Relaxed structures from a DFT study of Ru at the coincidence interface of Ir(111) with bcc Ta(110)

They can include metastable forms and reference structures, such as a clean host or a free molecule. Learned potentials proposed many of the starting structures, and made any amorphous part.

A periodic cell (Ir71RuTa40), relaxed in r2SCAN with the first 22 atoms held:
112
Lattice="-4.078 7.0634 0 -6.7967 -7.0634 0 -0.947 -0.6161 22.7645" pbc="T T T"
Ta -8.378 -6.227 19.543
Ta -6.576 -2.019 19.515
Ta -7.019 0.836 19.543
Ta -5.216 5.044 19.515
Ta -5.884 -4.932 19.557
Ta -8.95 -3.5 19.553
Ta -9.434 -0.747 19.55
Ta -3.997 -0.747 19.55
Ta -4.524 2.131 19.557
Ta -7.591 3.563 19.553
Ir -7.077 -4.745 21.827
Ir -8.327 -2.372 21.829
Ir -5.56 -2.445 21.777
Ir -2.89 -2.372 21.829
Ir -2.92 2.25 21.818
Ir -8.357 2.25 21.818
Ir -5.717 2.318 21.827
Ir -4.201 4.618 21.777
Ir -7.022 -0.145 21.869
Ir -1.585 -0.145 21.869
Ir -9.772 0.006 21.919
Ir -4.335 0.006 21.919
Ir -7.433 -4.964 1.344
Ir -8.76 -2.609 1.339
Ir -6.055 -2.577 1.314
Ir -3.322 -2.609 1.338
Ir -10.138 -0.253 1.339
Ir -4.7 -0.253 1.339
Ir -6.074 2.1 1.344
Ir -4.695 4.487 1.314
Ir -7.452 -0.215 1.355
Ir -2.015 -0.215 1.356
Ir -8.807 2.152 1.36
Ir -3.37 2.153 1.36
Ir -8.786 -1.025 3.548
Ir -3.352 -1.025 3.548
Ir -4.714 1.329 3.548
Ir -6.073 -5.733 3.553
Ir -7.417 -3.376 3.551
Ir -4.704 -3.361 3.555
Ir -6.072 -1.02 3.552
Ir -7.433 1.339 3.557
Ir -1.998 1.338 3.558
Ir -6.056 3.688 3.552
Ir -3.347 3.703 3.555
Ir -4.711 6.043 3.553
Ir -7.439 -6.515 5.771
Ir -8.784 -4.158 5.767
Ir -6.061 -4.165 5.764
Ir -10.153 -1.803 5.778
Ir -7.426 -1.807 5.768
Ir -4.707 -1.798 5.767
Ir -1.982 -1.809 5.776
Ir -8.79 0.534 5.766
Ir -3.353 0.536 5.766
Ir -6.078 0.55 5.77
Ir -7.422 2.906 5.767
Ir -4.703 2.908 5.775
Ir -7.423 -4.928 7.974
Ir -8.807 -2.574 7.978
Ir -6.042 -2.611 7.96
Ir -3.35 -2.574 7.977
Ir -7.444 -0.253 8.004
Ir -1.997 -0.261 8.005
Ir -10.18 -0.225 7.98
Ir -4.734 -0.215 7.979
Ir -8.762 2.088 7.96
Ir -6.055 2.147 7.973
Ir -3.336 2.1 7.957
Ru -4.679 4.448 7.959
Ir -4.669 -3.445 10.162
Ir -7.42 -3.3 10.206
Ir -6.112 -1.07 10.248
Ir -3.312 3.62 10.156
Ir -6.056 3.765 10.197
Ir -4.751 5.992 10.238
Ir -6.084 -5.691 10.265
Ir -8.881 -0.999 10.294
Ir -3.439 -0.998 10.292
Ir -7.365 1.305 10.26
Ir -1.927 1.304 10.26
Ir -4.724 1.373 10.265
Ta -7.434 -4.28 12.537
Ta -5.022 -2.694 12.531
Ta -10.948 0.059 12.525
Ta -5.513 0.06 12.528
Ta -8.572 1.491 12.525
Ta -3.136 1.491 12.525
Ta -6.076 2.784 12.534
Ta -3.666 4.37 12.528
Ta -7.882 -1.426 12.563
Ta -2.445 -1.424 12.563
Ta -5.935 -4.905 14.887
Ta -8.935 -3.486 14.858
Ta -6.473 -2.082 14.892
Ta -9.457 -0.663 14.897
Ta -4.02 -0.663 14.898
Ta -7.036 0.756 14.888
Ta -1.598 0.757 14.887
Ta -4.577 2.158 14.886
Ta -7.575 3.577 14.859
Ta -5.114 4.982 14.891
Ta -7.421 -4.198 17.193
Ta -5 -2.779 17.181
Ta -7.984 -1.36 17.188
Ta -2.546 -1.36 17.188
Ta -10.959 0.044 17.221
Ta -5.522 0.044 17.221
Ta -8.521 1.463 17.194
Ta -3.083 1.463 17.194
Ta -6.062 2.865 17.193
Ta -3.641 4.284 17.181

A periodic cell (Ir71RuTa40), relaxed in r2SCAN with the first 22 atoms held:
112
Lattice="-4.078 7.0634 0 -6.7967 -7.0634 0 -0.947 -0.6161 22.7645" pbc="T T T"
Ta -8.378 -6.227 19.543
Ta -6.576 -2.019 19.515
Ta -7.019 0.836 19.543
Ta -5.216 5.044 19.515
Ta -5.884 -4.932 19.557
Ta -8.95 -3.5 19.553
Ta -9.434 -0.747 19.55
Ta -3.997 -0.747 19.55
Ta -4.524 2.131 19.557
Ta -7.591 3.563 19.553
Ir -7.077 -4.745 21.827
Ir -8.327 -2.372 21.829
Ir -5.56 -2.445 21.777
Ir -2.89 -2.372 21.829
Ir -2.92 2.25 21.818
Ir -8.357 2.25 21.818
Ir -5.717 2.318 21.827
Ir -4.201 4.618 21.777
Ir -7.022 -0.145 21.869
Ir -1.585 -0.145 21.869
Ir -9.772 0.006 21.919
Ir -4.335 0.006 21.919
Ir -7.434 -4.964 1.344
Ir -8.76 -2.608 1.338
Ir -6.054 -2.576 1.313
Ir -3.322 -2.608 1.337
Ir -10.138 -0.252 1.339
Ir -4.701 -0.251 1.34
Ir -6.074 2.1 1.344
Ir -4.695 4.487 1.314
Ir -7.452 -0.215 1.356
Ir -2.015 -0.214 1.357
Ir -8.808 2.153 1.36
Ir -3.37 2.153 1.36
Ir -7.415 -3.374 3.546
Ir -3.35 -1.027 3.549
Ir -6.06 3.691 3.546
Ir -6.073 -5.731 3.553
Ir -4.705 -3.36 3.555
Ir -8.787 -1.027 3.552
Ir -6.07 -1.018 3.552
Ir -7.433 1.339 3.557
Ir -4.712 1.333 3.553
Ir -1.998 1.339 3.557
Ir -3.346 3.702 3.556
Ir -4.712 6.044 3.552
Ir -7.439 -6.513 5.769
Ir -8.79 -4.161 5.778
Ir -6.063 -4.163 5.763
Ir -10.147 -1.8 5.769
Ir -7.424 -1.807 5.768
Ir -4.707 -1.798 5.768
Ir -1.987 -1.805 5.769
Ir -8.79 0.536 5.766
Ir -3.353 0.545 5.778
Ir -6.078 0.551 5.77
Ir -7.421 2.908 5.767
Ir -4.697 2.896 5.772
Ir -7.433 -4.926 7.974
Ir -8.799 -2.579 7.975
Ir -6.045 -2.615 7.961
Ir -3.355 -2.57 7.977
Ir -10.175 -0.217 7.978
Ir -7.438 -0.242 8.003
Ir -4.73 -0.205 7.979
Ir -2.012 -0.23 8.004
Ir -8.767 2.087 7.96
Ir -6.054 2.139 7.975
Ru -3.328 2.088 7.956
Ir -4.676 4.441 7.96
Ir -4.67 -3.445 10.16
Ir -7.423 -3.299 10.208
Ir -6.114 -1.069 10.245
Ir -3.31 3.613 10.151
Ir -6.057 3.765 10.208
Ir -4.754 5.996 10.244
Ir -6.087 -5.692 10.266
Ir -8.881 -0.997 10.292
Ir -3.442 -0.996 10.294
Ir -7.364 1.305 10.264
Ir -1.93 1.306 10.253
Ir -4.724 1.37 10.255
Ta -7.433 -4.283 12.536
Ta -5.021 -2.695 12.53
Ta -10.942 0.053 12.527
Ta -5.512 0.059 12.525
Ta -8.572 1.492 12.526
Ta -3.136 1.489 12.521
Ta -6.075 2.785 12.537
Ta -3.661 4.364 12.526
Ta -7.881 -1.425 12.562
Ta -2.442 -1.424 12.563
Ta -5.935 -4.906 14.888
Ta -8.934 -3.487 14.857
Ta -6.472 -2.082 14.891
Ta -9.455 -0.664 14.897
Ta -4.019 -0.663 14.896
Ta -7.034 0.756 14.888
Ta -1.597 0.755 14.885
Ta -4.575 2.157 14.887
Ta -7.574 3.577 14.86
Ta -5.111 4.98 14.89
Ta -7.421 -4.199 17.193
Ta -5 -2.779 17.181
Ta -7.983 -1.361 17.187
Ta -2.546 -1.36 17.187
Ta -10.959 0.044 17.22
Ta -5.521 0.044 17.221
Ta -8.52 1.463 17.194
Ta -3.083 1.462 17.194
Ta -6.061 2.865 17.193
Ta -3.64 4.284 17.181

A periodic cell (Ir71RuTa40), relaxed in r2SCAN with the first 22 atoms held:
112
Lattice="-4.078 7.0634 0 -6.7967 -7.0634 0 -0.947 -0.6161 22.7645" pbc="T T T"
Ta -8.378 -6.227 19.543
Ta -6.576 -2.019 19.515
Ta -7.019 0.836 19.543
Ta -5.216 5.044 19.515
Ta -5.884 -4.932 19.557
Ta -8.95 -3.5 19.553
Ta -9.434 -0.747 19.55
Ta -3.997 -0.747 19.55
Ta -4.524 2.131 19.557
Ta -7.591 3.563 19.553
Ir -7.077 -4.745 21.827
Ir -8.327 -2.372 21.829
Ir -5.56 -2.445 21.777
Ir -2.89 -2.372 21.829
Ir -2.92 2.25 21.818
Ir -8.357 2.25 21.818
Ir -5.717 2.318 21.827
Ir -4.201 4.618 21.777
Ir -7.022 -0.145 21.869
Ir -1.585 -0.145 21.869
Ir -9.772 0.006 21.919
Ir -4.335 0.006 21.919
Ir -7.434 -4.964 1.344
Ir -8.76 -2.609 1.339
Ir -6.055 -2.578 1.314
Ir -3.323 -2.61 1.339
Ir -10.138 -0.253 1.339
Ir -4.701 -0.253 1.34
Ir -6.075 2.099 1.344
Ir -4.695 4.485 1.313
Ir -7.453 -0.216 1.356
Ir -2.016 -0.216 1.355
Ir -8.808 2.152 1.36
Ir -3.371 2.152 1.36
Ir -6.07 -1.019 3.548
Ir -4.714 6.044 3.547
Ir -6.074 -5.734 3.554
Ir -7.418 -3.377 3.553
Ir -4.706 -3.362 3.555
Ir -8.788 -1.028 3.553
Ir -3.351 -1.028 3.552
Ir -7.435 1.336 3.557
Ir -4.713 1.331 3.553
Ir -1.998 1.334 3.551
Ir -6.057 3.687 3.551
Ir -3.345 3.702 3.555
Ir -7.439 -6.515 5.77
Ir -8.783 -4.153 5.776
Ir -6.063 -4.167 5.765
Ir -10.14 -1.806 5.775
Ir -7.431 -1.811 5.777
Ir -4.71 -1.801 5.767
Ir -1.986 -1.807 5.769
Ir -8.791 0.532 5.766
Ir -6.08 0.547 5.771
Ir -3.353 0.534 5.767
Ir -7.423 2.904 5.768
Ir -4.701 2.898 5.764
Ir -7.43 -4.915 7.975
Ru -8.798 -2.578 7.977
Ir -6.051 -2.613 7.96
Ir -3.359 -2.576 7.978
Ir -7.451 -0.262 8.007
Ir -10.167 -0.233 7.977
Ir -4.742 -0.223 7.979
Ir -2.003 -0.248 8.004
Ir -8.768 2.081 7.959
Ir -6.061 2.139 7.976
Ir -3.324 2.089 7.958
Ir -4.672 4.45 7.96
Ir -4.673 -3.449 10.163
Ir -7.425 -3.302 10.194
Ir -6.113 -1.074 10.249
Ir -3.311 3.619 10.154
Ir -6.06 3.762 10.206
Ir -4.752 5.993 10.248
Ir -6.084 -5.695 10.262
Ir -8.879 -1.006 10.28
Ir -3.443 -1.001 10.292
Ir -7.366 1.3 10.267
Ir -1.927 1.303 10.264
Ir -4.726 1.37 10.263
Ta -7.432 -4.27 12.533
Ta -5.016 -2.686 12.531
Ta -10.948 0.066 12.526
Ta -5.513 0.066 12.528
Ta -8.572 1.502 12.527
Ta -3.134 1.497 12.526
Ta -6.072 2.792 12.539
Ta -3.658 4.374 12.527
Ta -7.88 -1.417 12.559
Ta -2.442 -1.418 12.563
Ta -5.935 -4.899 14.886
Ta -8.932 -3.481 14.857
Ta -6.473 -2.076 14.89
Ta -9.455 -0.657 14.895
Ta -4.018 -0.658 14.898
Ta -7.034 0.763 14.89
Ta -1.597 0.762 14.888
Ta -4.574 2.163 14.888
Ta -7.573 3.583 14.861
Ta -5.111 4.987 14.89
Ta -7.421 -4.196 17.193
Ta -5 -2.776 17.181
Ta -7.983 -1.357 17.187
Ta -2.545 -1.358 17.188
Ta -10.958 0.046 17.22
Ta -5.521 0.046 17.221
Ta -8.52 1.466 17.194
Ta -3.082 1.465 17.194
Ta -6.061 2.868 17.194
Ta -3.64 4.287 17.181

A periodic cell (Ir71RuTa40), relaxed in r2SCAN with the first 22 atoms held:
112
Lattice="-4.078 7.0634 0 -6.7967 -7.0634 0 -0.947 -0.6161 22.7645" pbc="T T T"
Ta -8.378 -6.227 19.543
Ta -6.576 -2.019 19.515
Ta -7.019 0.836 19.543
Ta -5.216 5.044 19.515
Ta -5.884 -4.932 19.557
Ta -8.95 -3.5 19.553
Ta -9.434 -0.747 19.55
Ta -3.997 -0.747 19.55
Ta -4.524 2.131 19.557
Ta -7.591 3.563 19.553
Ir -7.077 -4.745 21.827
Ir -8.327 -2.372 21.829
Ir -5.56 -2.445 21.777
Ir -2.89 -2.372 21.829
Ir -2.92 2.25 21.818
Ir -8.357 2.25 21.818
Ir -5.717 2.318 21.827
Ir -4.201 4.618 21.777
Ir -7.022 -0.145 21.869
Ir -1.585 -0.145 21.869
Ir -9.772 0.006 21.919
Ir -4.335 0.006 21.919
Ir -7.433 -4.963 1.344
Ir -8.759 -2.609 1.339
Ir -6.055 -2.577 1.314
Ir -3.322 -2.608 1.338
Ir -10.138 -0.252 1.34
Ir -4.701 -0.252 1.34
Ir -6.074 2.1 1.344
Ir -4.695 4.487 1.312
Ir -7.453 -0.216 1.356
Ir -2.015 -0.215 1.356
Ir -8.808 2.152 1.36
Ir -3.37 2.152 1.359
Ir -4.704 -3.36 3.55
Ir -4.712 6.042 3.547
Ir -6.074 -5.731 3.554
Ir -7.416 -3.376 3.553
Ir -8.788 -1.026 3.553
Ir -6.071 -1.02 3.552
Ir -3.349 -1.025 3.553
Ir -7.435 1.338 3.557
Ir -4.712 1.332 3.553
Ir -1.996 1.339 3.557
Ir -6.058 3.687 3.551
Ir -3.348 3.704 3.55
Ir -7.439 -6.508 5.778
Ir -8.776 -4.162 5.777
Ir -6.069 -4.169 5.776
Ir -10.145 -1.799 5.768
Ir -7.425 -1.807 5.769
Ir -4.709 -1.801 5.769
Ir -1.986 -1.806 5.768
Ir -8.792 0.535 5.767
Ir -3.352 0.536 5.766
Ir -6.079 0.55 5.77
Ir -7.425 2.906 5.766
Ir -4.7 2.9 5.764
Ru -7.421 -4.924 7.971
Ir -8.786 -2.589 7.976
Ir -6.049 -2.62 7.961
Ir -3.36 -2.577 7.977
Ir -10.182 -0.201 7.98
Ir -7.443 -0.248 8.004
Ir -4.733 -0.211 7.979
Ir -1.999 -0.242 8.003
Ir -8.776 2.085 7.96
Ir -6.063 2.138 7.976
Ir -3.317 2.086 7.96
Ir -4.68 4.456 7.96
Ir -4.672 -3.446 10.161
Ir -7.419 -3.3 10.2
Ir -6.113 -1.069 10.247
Ir -3.309 3.619 10.16
Ir -6.059 3.766 10.207
Ir -4.753 5.997 10.247
Ir -6.085 -5.69 10.256
Ir -8.88 -0.997 10.291
Ir -3.443 -0.997 10.293
Ir -7.365 1.304 10.265
Ir -1.924 1.307 10.252
Ir -4.724 1.373 10.265
Ta -7.434 -4.279 12.534
Ta -5.023 -2.692 12.53
Ta -10.948 0.06 12.526
Ta -5.51 0.062 12.527
Ta -8.573 1.495 12.526
Ta -3.134 1.493 12.522
Ta -6.075 2.787 12.538
Ta -3.661 4.369 12.529
Ta -7.882 -1.421 12.563
Ta -2.444 -1.423 12.563
Ta -5.936 -4.904 14.887
Ta -8.933 -3.485 14.858
Ta -6.473 -2.08 14.892
Ta -9.456 -0.662 14.897
Ta -4.019 -0.662 14.897
Ta -7.035 0.758 14.888
Ta -1.598 0.758 14.887
Ta -4.575 2.16 14.886
Ta -7.575 3.579 14.86
Ta -5.113 4.983 14.891
Ta -7.421 -4.198 17.193
Ta -5 -2.778 17.182
Ta -7.984 -1.359 17.187
Ta -2.546 -1.36 17.187
Ta -10.959 0.044 17.221
Ta -5.522 0.044 17.221
Ta -8.521 1.464 17.194
Ta -3.083 1.463 17.194
Ta -6.061 2.865 17.193
Ta -3.64 4.285 17.181

A periodic cell (Ir71RuTa40), relaxed in r2SCAN with the first 22 atoms held:
112
Lattice="-4.078 7.0634 0 -6.7967 -7.0634 0 -0.947 -0.6161 22.7645" pbc="T T T"
Ta -8.378 -6.227 19.543
Ta -6.576 -2.019 19.515
Ta -7.019 0.836 19.543
Ta -5.216 5.044 19.515
Ta -5.884 -4.932 19.557
Ta -8.95 -3.5 19.553
Ta -9.434 -0.747 19.55
Ta -3.997 -0.747 19.55
Ta -4.524 2.131 19.557
Ta -7.591 3.563 19.553
Ir -7.077 -4.745 21.827
Ir -8.327 -2.372 21.829
Ir -5.56 -2.445 21.777
Ir -2.89 -2.372 21.829
Ir -2.92 2.25 21.818
Ir -8.357 2.25 21.818
Ir -5.717 2.318 21.827
Ir -4.201 4.618 21.777
Ir -7.022 -0.145 21.869
Ir -1.585 -0.145 21.869
Ir -9.772 0.006 21.919
Ir -4.335 0.006 21.919
Ir -7.433 -4.963 1.343
Ir -8.759 -2.608 1.338
Ir -6.054 -2.576 1.314
Ir -3.322 -2.608 1.339
Ir -10.138 -0.252 1.339
Ir -4.701 -0.252 1.34
Ir -6.074 2.1 1.344
Ir -4.695 4.487 1.314
Ir -7.452 -0.215 1.357
Ir -2.015 -0.215 1.357
Ir -8.807 2.153 1.36
Ir -3.37 2.153 1.359
Ir -6.074 -5.73 3.548
Ir -7.417 -3.377 3.547
Ir -4.711 1.334 3.548
Ir -4.706 -3.361 3.556
Ir -8.786 -1.025 3.552
Ir -6.072 -1.018 3.553
Ir -3.351 -1.026 3.552
Ir -7.434 1.338 3.558
Ir -1.997 1.339 3.556
Ir -6.057 3.688 3.552
Ir -3.345 3.704 3.555
Ir -4.711 6.045 3.552
Ir -7.436 -6.511 5.769
Ir -8.782 -4.156 5.769
Ir -6.061 -4.164 5.765
Ir -10.144 -1.798 5.767
Ir -7.425 -1.8 5.775
Ir -4.709 -1.799 5.768
Ir -1.986 -1.805 5.769
Ir -8.785 0.533 5.773
Ir -6.084 0.548 5.779
Ir -3.354 0.536 5.765
Ir -7.424 2.905 5.769
Ir -4.702 2.898 5.764
Ir -7.419 -4.923 7.975
Ir -8.786 -2.56 7.979
Ir -6.049 -2.594 7.959
Ir -3.358 -2.573 7.976
Ir -10.166 -0.215 7.978
Ru -7.44 -0.246 8.002
Ir -4.747 -0.216 7.98
Ir -2.003 -0.246 8.004
Ir -8.757 2.07 7.962
Ir -6.067 2.133 7.974
Ir -3.333 2.082 7.961
Ir -4.679 4.457 7.961
Ir -4.67 -3.444 10.155
Ir -7.416 -3.298 10.208
Ir -6.115 -1.066 10.237
Ir -3.31 3.62 10.16
Ir -6.06 3.766 10.207
Ir -4.753 5.995 10.248
Ir -6.084 -5.691 10.266
Ir -8.876 -0.995 10.28
Ir -3.445 -0.998 10.294
Ir -7.368 1.303 10.251
Ir -1.928 1.305 10.263
Ir -4.729 1.373 10.267
Ta -7.438 -4.279 12.538
Ta -5.024 -2.701 12.527
Ta -10.951 0.058 12.528
Ta -5.512 0.054 12.526
Ta -8.573 1.487 12.524
Ta -3.136 1.488 12.527
Ta -6.075 2.781 12.537
Ta -3.666 4.365 12.531
Ta -7.883 -1.425 12.558
Ta -2.447 -1.427 12.563
Ta -5.936 -4.907 14.886
Ta -8.936 -3.487 14.861
Ta -6.474 -2.083 14.889
Ta -9.456 -0.664 14.896
Ta -4.02 -0.665 14.897
Ta -7.036 0.755 14.887
Ta -1.599 0.755 14.888
Ta -4.577 2.156 14.888
Ta -7.576 3.575 14.858
Ta -5.114 4.98 14.891
Ta -7.422 -4.199 17.193
Ta -5.001 -2.78 17.18
Ta -7.984 -1.361 17.187
Ta -2.547 -1.361 17.188
Ta -10.959 0.043 17.221
Ta -5.522 0.043 17.221
Ta -8.521 1.462 17.194
Ta -3.084 1.462 17.194
Ta -6.063 2.864 17.194
Ta -3.641 4.284 17.181

A periodic cell (Ir71RuTa40), relaxed in r2SCAN with the first 22 atoms held:
112
Lattice="-4.078 7.0634 0 -6.7967 -7.0634 0 -0.947 -0.6161 22.7645" pbc="T T T"
Ta -8.378 -6.227 19.543
Ta -6.576 -2.019 19.515
Ta -7.019 0.836 19.543
Ta -5.216 5.044 19.515
Ta -5.884 -4.932 19.557
Ta -8.95 -3.5 19.553
Ta -9.434 -0.747 19.55
Ta -3.997 -0.747 19.55
Ta -4.524 2.131 19.557
Ta -7.591 3.563 19.553
Ir -7.077 -4.745 21.827
Ir -8.327 -2.372 21.829
Ir -5.56 -2.445 21.777
Ir -2.89 -2.372 21.829
Ir -2.92 2.25 21.818
Ir -8.357 2.25 21.818
Ir -5.717 2.318 21.827
Ir -4.201 4.618 21.777
Ir -7.022 -0.145 21.869
Ir -1.585 -0.145 21.869
Ir -9.772 0.006 21.919
Ir -4.335 0.006 21.919
Ir -7.434 -4.964 1.343
Ir -8.76 -2.609 1.339
Ir -6.054 -2.577 1.314
Ir -3.322 -2.609 1.339
Ir -10.138 -0.253 1.34
Ir -4.7 -0.253 1.341
Ir -6.073 2.099 1.344
Ir -4.695 4.486 1.314
Ir -7.452 -0.216 1.356
Ir -2.015 -0.216 1.356
Ir -8.808 2.153 1.357
Ir -3.37 2.152 1.36
Ir -6.072 -5.733 3.552
Ir -7.416 -3.375 3.552
Ir -4.705 -3.365 3.55
Ir -8.786 -1.026 3.552
Ir -6.071 -1.019 3.553
Ir -3.351 -1.026 3.553
Ir -7.436 1.338 3.551
Ir -4.713 1.33 3.554
Ir -1.995 1.339 3.551
Ir -6.058 3.687 3.553
Ir -3.346 3.701 3.555
Ir -4.713 6.043 3.552
Ir -7.439 -6.514 5.768
Ir -8.784 -4.16 5.769
Ir -6.061 -4.165 5.765
Ir -10.145 -1.8 5.768
Ir -7.423 -1.807 5.769
Ir -4.708 -1.796 5.775
Ir -1.988 -1.808 5.77
Ir -8.788 0.536 5.765
Ir -6.07 0.543 5.782
Ir -3.358 0.53 5.776
Ir -7.423 2.904 5.768
Ir -4.702 2.897 5.765
Ir -7.427 -4.931 7.976
Ir -8.792 -2.569 7.978
Ir -6.038 -2.605 7.96
Ir -3.363 -2.562 7.978
Ir -10.174 -0.217 7.979
Ir -7.429 -0.248 8.003
Ru -4.737 -0.215 7.973
Ir -2.012 -0.248 8.004
Ir -8.765 2.086 7.959
Ir -6.054 2.12 7.975
Ir -3.337 2.074 7.962
Ir -4.684 4.45 7.96
Ir -4.67 -3.446 10.161
Ir -7.419 -3.301 10.206
Ir -6.114 -1.069 10.24
Ir -3.311 3.617 10.161
Ir -6.061 3.762 10.203
Ir -4.754 5.992 10.248
Ir -6.085 -5.693 10.265
Ir -8.879 -0.999 10.292
Ir -3.446 -0.999 10.277
Ir -7.364 1.302 10.266
Ir -1.929 1.299 10.268
Ir -4.725 1.37 10.257
Ta -7.435 -4.274 12.539
Ta -5.023 -2.692 12.528
Ta -10.953 0.063 12.528
Ta -5.51 0.063 12.523
Ta -8.574 1.493 12.527
Ta -3.136 1.497 12.528
Ta -6.077 2.79 12.537
Ta -3.663 4.373 12.529
Ta -7.882 -1.421 12.563
Ta -2.448 -1.418 12.557
Ta -5.936 -4.902 14.888
Ta -8.935 -3.483 14.86
Ta -6.473 -2.079 14.891
Ta -9.457 -0.66 14.897
Ta -4.019 -0.66 14.895
Ta -7.035 0.759 14.887
Ta -1.599 0.76 14.889
Ta -4.577 2.162 14.887
Ta -7.576 3.58 14.859
Ta -5.116 4.986 14.889
Ta -7.421 -4.197 17.194
Ta -5 -2.778 17.181
Ta -7.984 -1.359 17.188
Ta -2.547 -1.359 17.187
Ta -10.959 0.045 17.221
Ta -5.522 0.045 17.22
Ta -8.521 1.464 17.194
Ta -3.084 1.465 17.194
Ta -6.062 2.866 17.193
Ta -3.642 4.286 17.181

A periodic cell (Ir71RuTa40), relaxed in r2SCAN with the first 22 atoms held:
112
Lattice="-4.078 7.0634 0 -6.7967 -7.0634 0 -0.947 -0.6161 22.7645" pbc="T T T"
Ta -8.378 -6.227 19.543
Ta -6.576 -2.019 19.515
Ta -7.019 0.836 19.543
Ta -5.216 5.044 19.515
Ta -5.884 -4.932 19.557
Ta -8.95 -3.5 19.553
Ta -9.434 -0.747 19.55
Ta -3.997 -0.747 19.55
Ta -4.524 2.131 19.557
Ta -7.591 3.563 19.553
Ir -7.077 -4.745 21.827
Ir -8.327 -2.372 21.829
Ir -5.56 -2.445 21.777
Ir -2.89 -2.372 21.829
Ir -2.92 2.25 21.818
Ir -8.357 2.25 21.818
Ir -5.717 2.318 21.827
Ir -4.201 4.618 21.777
Ir -7.022 -0.145 21.869
Ir -1.585 -0.145 21.869
Ir -9.772 0.006 21.919
Ir -4.335 0.006 21.919
Ir -7.43 -4.964 1.344
Ir -8.757 -2.609 1.339
Ir -6.051 -2.577 1.314
Ir -3.319 -2.609 1.339
Ir -10.135 -0.253 1.339
Ir -4.698 -0.253 1.339
Ir -6.072 2.099 1.344
Ir -4.692 4.486 1.314
Ir -7.45 -0.216 1.357
Ir -2.012 -0.215 1.358
Ir -8.805 2.152 1.36
Ir -3.368 2.152 1.361
Ir -6.068 -5.733 3.554
Ir -7.412 -3.376 3.552
Ir -4.701 -3.362 3.555
Ir -8.783 -1.027 3.553
Ir -6.067 -1.02 3.552
Ir -3.346 -1.027 3.552
Ir -7.43 1.337 3.556
Ir -4.708 1.331 3.552
Ir -1.992 1.337 3.554
Ir -6.053 3.687 3.552
Ir -3.341 3.702 3.554
Ir -4.707 6.043 3.553
Ir -7.432 -6.515 5.77
Ir -8.777 -4.162 5.764
Ir -6.056 -4.167 5.766
Ir -10.137 -1.802 5.768
Ir -7.419 -1.807 5.771
Ir -4.702 -1.801 5.769
Ir -1.98 -1.807 5.77
Ir -8.783 0.533 5.767
Ir -3.346 0.535 5.765
Ir -6.07 0.551 5.766
Ir -7.417 2.904 5.769
Ir -4.695 2.898 5.766
Ir -7.415 -4.927 7.98
Ir -8.785 -2.569 7.989
Ir -6.033 -2.614 7.963
Ir -3.347 -2.575 7.981
Ir -7.438 -0.252 8.016
Ir -10.162 -0.22 7.989
Ir -4.731 -0.217 7.98
Ir -1.995 -0.249 8.007
Ir -8.761 2.083 7.964
Ir -6.058 2.135 7.981
Ir -3.322 2.086 7.963
Ir -4.673 4.451 7.962
Ir -4.657 -3.45 10.165
Ir -7.41 -3.29 10.212
Ir -6.103 -1.07 10.246
Ir -3.292 3.621 10.165
Ir -6.044 3.768 10.212
Ir -6.073 -5.707 10.264
Ru -8.866 -1.002 10.265
Ir -3.433 -0.998 10.29
Ir -7.361 1.289 10.273
Ir -1.92 1.302 10.269
Ir -4.72 1.368 10.268
Ir -4.732 5.995 10.25
Ta -7.453 -4.274 12.535
Ta -5.043 -2.694 12.526
Ta -7.909 -1.416 12.532
Ta -10.962 0.061 12.53
Ta -5.534 0.065 12.527
Ta -8.586 1.488 12.526
Ta -3.146 1.486 12.527
Ta -6.094 2.787 12.539
Ta -3.682 4.366 12.528
Ta -2.457 -1.427 12.563
Ta -5.948 -4.903 14.885
Ta -8.948 -3.486 14.86
Ta -6.492 -2.077 14.878
Ta -9.467 -0.662 14.896
Ta -4.034 -0.663 14.895
Ta -7.047 0.762 14.89
Ta -1.609 0.758 14.89
Ta -4.586 2.158 14.887
Ta -7.589 3.58 14.862
Ta -5.124 4.984 14.892
Ta -7.427 -4.197 17.193
Ta -5.008 -2.778 17.179
Ta -7.99 -1.36 17.186
Ta -2.554 -1.36 17.189
Ta -10.965 0.045 17.22
Ta -5.528 0.044 17.22
Ta -8.527 1.465 17.194
Ta -3.09 1.463 17.195
Ta -6.067 2.867 17.194
Ta -3.646 4.285 17.181
